DFT results

r2SCAN+rVV10 gives Pb$_2$Bi$_2$Te$_5$ in P$\bar{3}$m1 a plasma frequency of 0.93 eV, a rms Fermi velocity of 4.30 ×10⁵ m/s, a resistivity times mean free path of 263 ×10⁻¹⁶ Ω m², a lowest plasma frequency of 0.52 eV, a highest plasma frequency of 1.08 eV and a resistivity times mean free path along best axis of 198 ×10⁻¹⁶ Ω m².
r2SCAN gives La$_3$Pd$_3$Ag in C2/m a plasma frequency of 2.79 eV, a rms Fermi velocity of 3.39 ×10⁵ m/s, a resistivity times mean free path of 22.8 ×10⁻¹⁶ Ω m², a lowest plasma frequency of 2.49 eV, a highest plasma frequency of 3.00 eV and a resistivity times mean free path along best axis of 19.9 ×10⁻¹⁶ Ω m².
r2SCAN predicts that RuOF in P2$_1$/c has a plasma frequency of 1.67 eV, a rms Fermi velocity of 2.31 ×10⁵ m/s, a resistivity times mean free path of 45.1 ×10⁻¹⁶ Ω m², a lowest plasma frequency of 1.05 eV, a highest plasma frequency of 2.41 eV and a resistivity times mean free path along best axis of 24.6 ×10⁻¹⁶ Ω m².
r2SCAN predicts that HfZr2AgN in P4/mmm has a plasma frequency of 4.01 eV, a rms Fermi velocity of 4.84 ×10⁵ m/s, a resistivity times mean free path of 15.0 ×10⁻¹⁶ Ω m², a lowest plasma frequency of 3.83 eV, a highest plasma frequency of 4.09 eV and a resistivity times mean free path along best axis of 14.6 ×10⁻¹⁶ Ω m².
r2SCAN gives La$_2$Ni$_{15}$Au$_2$ in R$\bar{3}$m a plasma frequency of 2.73 eV, a rms Fermi velocity of 1.72 ×10⁵ m/s, a resistivity times mean free path of 16.4 ×10⁻¹⁶ Ω m², a lowest plasma frequency of 2.58 eV, a highest plasma frequency of 2.80 eV and a resistivity times mean free path along best axis of 16.3 ×10⁻¹⁶ Ω m².
r2SCAN gives TaCrCo in Imma a plasma frequency of 3.31 eV, a rms Fermi velocity of 2.47 ×10⁵ m/s, a resistivity times mean free path of 11.9 ×10⁻¹⁶ Ω m², a lowest plasma frequency of 3.19 eV, a highest plasma frequency of 3.40 eV and a resistivity times mean free path along best axis of 11.4 ×10⁻¹⁶ Ω m².
r2SCAN+rVV10 predicts that BaAgSe$_2$ in P4/nmm has a plasma frequency of 4.29 eV, a rms Fermi velocity of 12.3 ×10⁵ m/s, a resistivity times mean free path of 32.8 ×10⁻¹⁶ Ω m², a lowest plasma frequency of 0.13 eV, a highest plasma frequency of 5.26 eV and a resistivity times mean free path along best axis of 21.9 ×10⁻¹⁶ Ω m².
r2SCAN gives La$_5$Co$_2$B$_6$ in R$\bar{3}$m a plasma frequency of 2.34 eV, a rms Fermi velocity of 2.91 ×10⁵ m/s, a resistivity times mean free path of 27.7 ×10⁻¹⁶ Ω m², a lowest plasma frequency of 1.44 eV, a highest plasma frequency of 2.67 eV and a resistivity times mean free path along best axis of 21.4 ×10⁻¹⁶ Ω m².
r2SCAN+rVV10 gives Ca$_5$PuTe$_6$ in C2/m a plasma frequency of 1.10 eV, a rms Fermi velocity of 1.81 ×10⁵ m/s, a resistivity times mean free path of 105 ×10⁻¹⁶ Ω m², a lowest plasma frequency of 1.04 eV, a highest plasma frequency of 1.16 eV and a resistivity times mean free path along best axis of 86.9 ×10⁻¹⁶ Ω m².
r2SCAN predicts that Eu4Re6O19 in I23 has a plasma frequency of 0.95 eV, a rms Fermi velocity of 0.67 ×10⁵ m/s, a resistivity times mean free path of 63.4 ×10⁻¹⁶ Ω m² and a spin polarisation of current of -62 %.
r2SCAN gives Pt$_6$GaSn in I$\bar{4}$2m a plasma frequency of 2.89 eV, a rms Fermi velocity of 3.14 ×10⁵ m/s, a resistivity times mean free path of 19.3 ×10⁻¹⁶ Ω m², a lowest plasma frequency of 2.88 eV, a highest plasma frequency of 2.89 eV and a resistivity times mean free path along best axis of 19.1 ×10⁻¹⁶ Ω m².
r2SCAN predicts that Ba$_2$Au$_6$ZnSi in Fm$\bar{3}$m has a plasma frequency of 4.69 eV, a rms Fermi velocity of 8.99 ×10⁵ m/s and a resistivity times mean free path of 21.0 ×10⁻¹⁶ Ω m².
r2SCAN predicts that Y$_2$PtGa$_3$ in Fmmm has a plasma frequency of 3.99 eV, a rms Fermi velocity of 5.46 ×10⁵ m/s, a resistivity times mean free path of 18.2 ×10⁻¹⁶ Ω m², a lowest plasma frequency of 3.09 eV, a highest plasma frequency of 5.01 eV and a resistivity times mean free path along best axis of 11.0 ×10⁻¹⁶ Ω m².
r2SCAN gives V2Cr4Al3C3 in C2/c a plasma frequency of 2.06 eV, a rms Fermi velocity of 1.74 ×10⁵ m/s, a resistivity times mean free path of 23.4 ×10⁻¹⁶ Ω m², a lowest plasma frequency of 0.85 eV, a highest plasma frequency of 2.52 eV and a resistivity times mean free path along best axis of 16.3 ×10⁻¹⁶ Ω m².
r2SCAN gives ordered AgGa$_{1.5}$Al$_{1.5}$ in C2/m a plasma frequency of 7.70 eV, a rms Fermi velocity of 11.2 ×10⁵ m/s, a resistivity times mean free path of 9.73 ×10⁻¹⁶ Ω m², a lowest plasma frequency of 6.09 eV, a highest plasma frequency of 8.84 eV and a resistivity times mean free path along best axis of 7.76 ×10⁻¹⁶ Ω m².
r2SCAN gives Ti$_6$IrAs$_2$ in P$\bar{6}$2m a plasma frequency of 2.30 eV, a rms Fermi velocity of 2.27 ×10⁵ m/s, a resistivity times mean free path of 23.7 ×10⁻¹⁶ Ω m², a lowest plasma frequency of 1.51 eV, a highest plasma frequency of 3.37 eV and a resistivity times mean free path along best axis of 12.3 ×10⁻¹⁶ Ω m².
r2SCAN predicts that HfTi$_6$Sn in Amm2 has a plasma frequency of 1.89 eV, a rms Fermi velocity of 1.89 ×10⁵ m/s, a resistivity times mean free path of 28.0 ×10⁻¹⁶ Ω m², a lowest plasma frequency of 1.68 eV, a highest plasma frequency of 2.12 eV and a resistivity times mean free path along best axis of 22.9 ×10⁻¹⁶ Ω m².
r2SCAN gives Sr$_3$Au$_4$P$_2$ in C2/m a plasma frequency of 3.72 eV, a rms Fermi velocity of 8.73 ×10⁵ m/s, a resistivity times mean free path of 31.7 ×10⁻¹⁶ Ω m², a lowest plasma frequency of 0.68 eV, a highest plasma frequency of 4.97 eV and a resistivity times mean free path along best axis of 18.4 ×10⁻¹⁶ Ω m².
r2SCAN+rVV10 gives Ba$_2$PtAuN in P4/mmm a plasma frequency of 3.96 eV, a rms Fermi velocity of 6.16 ×10⁵ m/s, a resistivity times mean free path of 20.6 ×10⁻¹⁶ Ω m², a lowest plasma frequency of 3.53 eV, a highest plasma frequency of 4.69 eV and a resistivity times mean free path along best axis of 14.6 ×10⁻¹⁶ Ω m².
r2SCAN predicts that Gd$_2$MgRhO$_6$ in P2$_1$/c has a plasma frequency of 0.37 eV, a rms Fermi velocity of 0.87 ×10⁵ m/s, a resistivity times mean free path of 340 ×10⁻¹⁶ Ω m², a lowest plasma frequency of 0.30 eV, a highest plasma frequency of 0.44 eV and a resistivity times mean free path along best axis of 256 ×10⁻¹⁶ Ω m².
r2SCAN gives Ca2CuAu3Ga4 in P-4m2 a plasma frequency of 5.46 eV, a rms Fermi velocity of 7.54 ×10⁵ m/s, a resistivity times mean free path of 12.8 ×10⁻¹⁶ Ω m², a lowest plasma frequency of 3.65 eV, a highest plasma frequency of 6.17 eV and a resistivity times mean free path along best axis of 10.0 ×10⁻¹⁶ Ω m².
r2SCAN+rVV10 predicts that BaAg2SbAs in P4/nmm has a plasma frequency of 4.11 eV, a rms Fermi velocity of 6.29 ×10⁵ m/s, a resistivity times mean free path of 20.3 ×10⁻¹⁶ Ω m², a lowest plasma frequency of 2.14 eV, a highest plasma frequency of 4.79 eV and a resistivity times mean free path along best axis of 15.1 ×10⁻¹⁶ Ω m².
r2SCAN predicts that K3LuB24 in Amm2 has a plasma frequency of 2.91 eV, a rms Fermi velocity of 6.11 ×10⁵ m/s, a resistivity times mean free path of 37.1 ×10⁻¹⁶ Ω m², a lowest plasma frequency of 1.33 eV, a highest plasma frequency of 3.45 eV and a resistivity times mean free path along best axis of 27.1 ×10⁻¹⁶ Ω m².
r2SCAN gives La$_5$Si$_3$O in P6$_3$/mcm a plasma frequency of 1.84 eV, a rms Fermi velocity of 2.50 ×10⁵ m/s, a resistivity times mean free path of 39.2 ×10⁻¹⁶ Ω m², a lowest plasma frequency of 1.57 eV, a highest plasma frequency of 1.96 eV and a resistivity times mean free path along best axis of 35.9 ×10⁻¹⁶ Ω m².